DFT results

Al4 Ru5 Ti1 in P4/mmm
functional: HSEsol
theoretical E_g: 0.00 eV

AgPtCu2 in P2/c, +2% biaxial strain in the (001) plane
functional: PET-MAD-S 1.6 (machine-learned potential)
V/N: 14.5 Å³ per atom

Ba1 O6 Sr1 Ti1 Zr1 in F-43m, uniaxial strain ε = +3% along [001]
functional: DFT-PBEsol
remark: doubtful
hole effective mass m_h* harmonically averaged over directions: 1.231 mₑ

Co1 Ga5 Y1 in P4/mmm
functional: DFT-r2SCAN
ΔH_f: -0.46 eV/atom